optB86b-vdW predicts that hexagonal Ga2InAu2 [P63/mmc] (+3% axial strain in the [0001] direction) has a density of states within about 0.2 eV of the Fermi energy of 0.342 states/eV per atom and a uniaxial stress σ (positive in tension) of 3.134 GPa. PBEsol gives tetragonal CoWZrSi2 [I-4m2] a density of states within about 0.2 eV of the Fermi energy of 0.868 states/eV per atom, a spin polarisation near the Fermi level of -32.31 % and a largest local magnetic moment (spin contribution) of 0.838 μB.